crystal  space group  system  theory  remark  result
SiH₃Cl/a-HfO₂ with 6.7 surface OH groups per nm²  -  molecularly adsorbed at 0.84 per nm²  RPBE-D3//r2SCAN+rVV10  not checked against measurements; one small patch, and a learned potential made the glass; at best metastable, as a reacted form is lower in r2SCAN+rVV10  E_ad (negative values indicate attraction to the surface) -0.43 eV
4H-SiC(0001) with each outermost Si capped by one OH  -  surface O atom (bonded to H and Si, and to Hf of the adsorbate; donating an H bond to O; level with the adsorbate-free surface's top heavy atom; one of 3 alike) beside intact adsorbed HfI4, adsorbate coverage of 1.02 per nm²  r2SCAN on r2SCAN+rVV10 geometries  an idealized termination  Q_Bader of O (ground state) -1.48 e; final-state Bader charge of O, including the core-hole charge -0.92 e; initial-state O 1s CLS range over like atoms (max − min) 0.16 eV
third transition state in the aqueous cleavage of the Si-O bond of Si(NH2)2(OH)-OSiH3 (a cluster model of silicon oxynitride) by H3PO4  -  3 further explicit waters, etchant at 1 mol/L, associative path; at this point: Si-O forms  B3LYP-D4/C-PCM  -  Si–O distance to the leaving group 1.665 Å; magnitude of the imaginary frequency ν‡ 158 cm⁻¹; d(Si–O) of the forming bond 2.300 Å; angle between the forming bond and the leaving-group bond 168 °
gas-phase dissociation ZrMe(OMe) → ZrMe + OCH3  -  -  ωB97M-V//ωB97X-D3(BJ)  not checked against measurements; a ground state's spin is unsure  bond strength (BDE, 0 K) 4.87 eV
sinoite (disilicon dinitride oxide)  -  Va_O–C_N center, charge +2, spin 1/2, about C1 symmetry, nucleus: Si with 1 O at 1.61 Å, 2 N at 1.70 to 1.75 Å and 1 C at 1.80 Å, 1.8 Å from the atom with the most spin  HSE06  the isotropic part lacks core polarization  smallest-magnitude principal value of the ²⁹Si hyperfine tensor 32.1 MHz; intermediate-magnitude principal value of the ²⁹Si hyperfine tensor 35.5 MHz; ²⁹Si principal hyperfine coupling constant of largest magnitude 36.9 MHz
second intermediate in the aqueous cleavage of the Si-Si bond of SiH(OH)-Si on an edge of a ten-atom cage cut from silicon and capped with H, as on a (100) face (a cluster model of silicon) by F⁻  -  3 further explicit waters, etchant at 1 mol/L, associative path; at this point: with the bond broken and a new group on the center  ωB97M-V/SMD//B3LYP-D4  -  intrinsic atomic orbital (IAO) charge on the Si center 1.29 e; IAO-derived partial atomic charge on the Si being displaced -0.38 e; new-bond Si–F Wiberg index 0.60
hydroxylated (0001) surface of α-Al₂O₃ with a bridging OH density of 15.3 nm⁻²  -  reaction O-SiMe2(NMe2)* + H2O → O-SiMe2(OH)* + HNMe2 (co-reactant's ligand exchange; following O-H* + SiMe2(NMe2)2 → O-SiMe2(NMe2)* + HNMe2; the grafted Si is bonded to one O of the surface), 1.37 nm² surface cell  r2SCAN+rVV10  not checked against measurements  pre-reaction adsorption energy, negative when bound -0.67 eV; energy change on going from the separated reactants to the separated products -0.39 eV; E_rxn at the most stable site found (separated products vs. separated reactants) -0.56 eV; reaction energy from separated reactants to adsorbed products, before desorption -0.94 eV; energy required to desorb the gaseous product 0.55 eV
amorphous TiO2  -  one He atom, at one cell's bottleneck, centred 1.77 Å from the nearest atom of the undisturbed glass, closest contact He to O 2.03 Å, at the transition state  r2SCAN+rVV10  a learned potential made the glass; what the saddle joins is unconfirmed; the barrier is only a lower bound for its path  harmonic vibrational frequency of the guest's highest mode with the glass atoms frozen 750 cm⁻¹; harmonic wavenumber ν̃ of the 2nd highest guest mode in a rigid glass matrix 450 cm⁻¹
otherwise clean GaAs(111)A-2×2  -  reaction C2H5* → H* + C2H4(g) (β-hydride elimination; the group's β H atom goes to a surface Ga atom that is two bonds from its site) at two bonded surface atoms (Ga-C2H5 and bare As), 1.66 nm² surface cell  r2SCAN+rVV10  not checked against measurements  reaction energy to the separated products 1.52 eV; ΔE(ads. products), pre-desorption reaction energy 1.07 eV; energy required to desorb the gaseous product 0.45 eV
NH₂ adsorbed on the (110) face of molybdenum already covered with 1.7 cyclopentadienyl ligands per square nanometer  -  surface cell area 1.75 nm²  RPBE//rev-vdW-DF2  the same calculation in rev-vdW-DF2 missed its lab check on clean surfaces  reaction energy of formation from gaseous NH₃ and gaseous H₂ -0.57 eV
monoclinic (P21/c) HfO2 with N on 3.12% of the anion sites and F on 3.12% of the anion sites  -  relaxed lattice, Hf₃₂O₆₀N₂F₂ simulation cell  r2SCAN+rVV10  not checked against measurements  shortest axis of the pseudocubic unit cell 5.108 Å; length of the middle pseudocubic axis 5.178 Å; maximum pseudocubic lattice parameter 5.277 Å
Si dangling bond (backed by two Si and one O) with P in place of the Si near the interface of Al2O3 on Si(001)  -  d = 0.6 Å into Si, interface 1: upper Si(001)/Al₂O₃  HSE06  one site in one model  total spin magnetic moment (q = 0) 0.00 μ_B; shortest bond length of the P atom, to O, charge state 0 1.653 Å; IAO partial charge on P (charge state 0) 0.38 e
amorphous mixed oxide of indium, gallium and zinc in the atomic proportions 2:2:1  -  In atom (bonded to 5 O; 2.66 Å from the defect) at interstitial H (charge -1; as a hydroxyl; nearest metals Zn at 2.5 Å, Ga at 2.5 Å, In at 2.7 Å, Ga at 2.8 Å and Ga at 2.8 Å)  r2SCAN  not checked against measurements; a learned potential made the glass; metals trap two of the electrons, and in HSE06 such forms are almost never as stable as charge +1; without the cell's charged background, about 0.2 eV higher per unit of positive charge; with the core hole its sign may differ  In 1s binding energy shift in the initial-state approximation, relative to the In mean in the pristine film 0.12 eV; change in the atom's initial-state In 1s binding energy on introducing the defect -0.46 eV
hexagonal intermetallic Ba₅Al₅Sn  P6̄m2, No. 187  crystal structure from r2SCAN  LAK  -  ballistic conductance per unit area across the (0001) plane 0.113 ×10¹⁵ S/m²; ballistic conductance per unit area across the (101̄0) plane 0.144 ×10¹⁵ S/m²; ballistic conductance per unit area across the (112̄0) plane 0.152 ×10¹⁵ S/m²; ballistic conductance per unit area across the (101̄1) plane 0.153 ×10¹⁵ S/m²
the gas-phase abstraction BCl3 + H → BCl2 + HCl  -  -  CCSD(T)//ωB97X-D3(BJ)  -  298 K reaction enthalpy 61.5 kJ mol⁻¹
hydroxylated monoclinic ZrO2(-111), with 4.5 bridging OH per nm²  -  reaction O-H* + MoO2Cl2 → O-MoO2Cl* + HCl at a full inhibitor layer of aniline (bound by aniline + OH* → C6H6N* + H2O; 2.3 per nm²), less one molecule per cell,, 1.33 nm² cell  HSE06-D3(BJ)//r2SCAN+rVV10  not checked against measurements  ΔE_r for non-interacting reactants going to non-interacting products -1.00 eV
gas-phase formation of NbHF₄ and BH₂F from NbF₅ and BH₃ via ligand exchange  -  -  collision-limit rate theory on PBE0-D3(BJ)//ωB97X-D3(BJ)  not checked against measurements; no saddle was found, and the real rate may be far lower  upper bound on log10(k_∞/cm³ molecule⁻¹ s⁻¹) at 100 °C -9.6; upper bound on log10(k_∞/cm³ molecule⁻¹ s⁻¹) at 200 °C -9.4; upper bound on log10(k_∞/cm³ molecule⁻¹ s⁻¹) at 300 °C -9.3; upper bound on log10(k_∞/cm³ molecule⁻¹ s⁻¹) at 400 °C -9.2
interstitial H in amorphous Ga-Zn oxide (Ga:Zn = 5:1)  -  174-atom sample no. 1, Fermi level at the conduction band minimum, against ½H2  HSE06 (relaxed in HSE06)  a learned potential made the glass; the activation energy is too high, to judge by measurements  formation energy of the most stable site plus percolation barrier for migration, charge +1 0.87 eV
near-interface O vacancy with 2 incorporated H atoms in an amorphous Al₂O₃/bixbyite In₂O₃(001) stack  -  at a depth of 4.7 Å from interface 1 in bixbyite In₂O₃  TASK  one site in one model; the passivant doesn't stay bonded at the defect; the same calculation in HSE06 missed its lab check  (+4/+2) charge-transition level measured from the valence-band top of bixbyite In₂O₃ 1.17 eV
Zn-Mo co-doped h-BN-like AlN (12.5% Zn, 4.17% Mo of cation sites), constrained to be planar  -  unstressed, disorder represented by a single Al₄₀Zn₆Mo₂N₄₈ quasirandom cell  PBEsol  not checked against measurements; a structure has almost no gap, so the k-mesh may be too coarse  relative energy (wurtzite phase = 0) 157.2 meV per formula unit
gas-phase dipolar dissociation e⁻ + AlCl(AsH₃) → AlCl⁻ + AsH₃⁺ + e⁻  -  -  ωB97M-V//ωB97X-D3(BJ)  not checked against measurements  thermochemical onset at 0 K 9.77 eV
orthorhombic BaPdSb₂ (barium palladium antimonide)  Cmcm, No. 63  r2SCAN-optimized geometry with lattice parameters a < c < b  PBEsol + Boltzmann transport with a constant relaxation time  the same calculation in r2SCAN missed its lab check on Hall coefficients for a constant mean free path; without dispersion, so weakly bound layers or chains may lie too far apart; so anisotropic that a polycrystal's value can lie far from the mean  ordinary R_H at 295 K (H ∥ a, low-field limit, negative if electron-like) -6.06 ×10⁻¹⁰ m³/C; ordinary Hall effect (OHE) coefficient in a weak b-axis magnetic field at 295 K (negative for electrons) 2.12 ×10⁻¹⁰ m³/C; initial slope dρ_H/dB of the ordinary Hall resistivity at 295 K for B ∥ c (negative if electron-like) 11.1 ×10⁻¹⁰ m³/C; ordinary Hall effect (OHE) coefficient averaged over orientations at 295 K (weak field, negative for electrons) 2.38 ×10⁻¹⁰ m³/C
α-cristobalite SiO2(101) with 4.9 Cl per nm²  -  reaction HfCl4 → HfCl3* + Cl* (opening one of the surface's Si-O bonds), 1.63 nm² cell, gas at 10 Pa  transition-state theory on HSE06-D3(BJ)//r2SCAN+rVV10  r2SCAN+rVV10 missed its lab check on sticking probabilities  Arrhenius activation energy of the reaction from the adsorbed state at 250 °C 2.48 eV; log10 of the forward rate constant from the adsorbed state (s⁻¹) at 250 °C -12.3; common logarithm of the rate coefficient for the reverse process (per second) at 250 °C 6.2; base-10 logarithm of the per-site forward rate in s⁻¹ at 250 °C, assuming no reverse reaction -20.9
gas-phase dissociative ionization e⁻ + CoMe(CO)2 → CoMe(CO) + CO⁺ + 2 e⁻  -  -  CCSD(T)//ωB97X-D3(BJ)  not checked against measurements  thermochemical onset at 0 K 14.87 eV
the aqueous equilibrium [Hf(OH)3(H2O)4]⁺ ⇌ [Hf(OH)4(H2O)2] + H2O + H⁺  -  -  PBE0-D3(BJ)/SMD//B3LYP-D4 with no outer waters and a literature proton hydration energy  the same calculation in ωB97M-V/SMD missed its lab check; the method's mean absolute error on like measurements is 4.1 log units  pK_a at 25 °C 1.3
(0001) surface of wurtzite CoO bearing 5.7 bridging OH groups per square nanometre, representing cobalt native oxide  -  tetrakis(dimethylamido)hafnium adsorbed on a full inhibitor layer of aniline (bound by aniline + OH* → C6H6N* + H2O; 3.6 per nm²), 1.40 nm² supercell  transition-state theory on HSE06-D3(BJ)//r2SCAN+rVV10  not checked against measurements; with estimated vibrations  k_B T² d ln k_des/dT for molecular desorption at 250 °C 0.76 eV; log10(k_des/s⁻¹) for molecular desorption at 150 °C 10.0; log10(k_des/s⁻¹) for molecular desorption at 250 °C 11.8; log10(k_des/s⁻¹) for molecular desorption at 350 °C 12.9
unsupported 5-cation-layer Hf₀.₅Zr₀.₅O₂ (111) slab cleaved from the monoclinic P21/c phase  -  layered Hf/Zr ordering, 1 adsorbed HF per face, 49 Å² surface cell  r2SCAN+rVV10  not checked against measurements  E_surf (mean of both faces, relative to the crystal and free HF at 0 K) 0.88 J/m²; E − E_ref (ref.: bulk monoclinic P21/c with isolated HF at 0 K) 268.4 meV per cation; binding energy per adsorbed HF relative to the pristine film (negative for favorable binding) -2.341 eV
wurtzite AlN with Ca on 16.7% of the cation sites and Zr on 16.7% of the cation sites  -  (0001) film at +1% biaxial strain, one quasi-random Al32Ca8Zr8N48 cell  LDA  not checked against measurements  lattice parameter a 3.318 Å; c lattice parameter 5.023 Å
Zn-Hf co-doped wurtzite AlN with 8.33% Zn and 8.33% Hf on the cation sites  -  (0001) film, biaxial strain ε = -3%, one quasi-random cation arrangement in an Al₄₀Zn₄Hf₄N₄₈ cell  r2SCAN  the same calculation in r2SCAN+rVV10 missed its lab check  kt2 (electromechanical coupling) 3.6 %
Co(0001) (clean surface)  -  C atom (in CH3; bonded to 3 H, and to 3 Co of the surface) of reacted SiMe3Cl (split into C2H6Si (on Co), CH3 (on Co) and Cl (on Co)), adsorbate coverage of 1.19 per nm²  r2SCAN on r2SCAN+rVV10 geometries  other products may be lower  Q_Bader of C (ground state) -0.48 e; final-state Bader charge of C, including the core-hole charge -1.24 e; increase in the adsorbate's Bader electron population with the core hole (an overestimate of the charge transfer) 0.68
rearranged a-Si₃N₄ slab with NH₂ and NH species  -  one impact of a neutral 15 eV Ar atom, incident along the normal, on a line that passes 1.12 Å from N 4.2 Å below the top and 0.41 Å from Si 5.2 Å below the top, slab at 0 K  r2SCAN molecular dynamics  not checked against measurements; one trajectory, not a mean; a learned potential made the glass  angle of reflection θ_r of Ar relative to the normal 32 °; change in flight direction of the Ar projectile on reflection 148 °
amorphous mixed oxide of indium, gallium and zinc in the atomic proportions 1:1:2  -  O atom (bonded to 1 In and 3 Zn; 3.02 Å from the defect) at interstitial H (charge -1; as a hydroxyl; nearest metals Zn at 2.5 Å, In at 2.6 Å, Zn at 2.6 Å, Zn at 2.9 Å and Zn at 3.0 Å)  r2SCAN  such values missed their lab check; a learned potential made the glass; it may ionize in a larger cell; metals trap two of the electrons, and in HSE06 such forms are almost never as stable as charge +1; includes a lasting rearrangement of the glass  ¹⁷O quadrupolar coupling constant C_Q -5.03 MHz; η_Q 0.54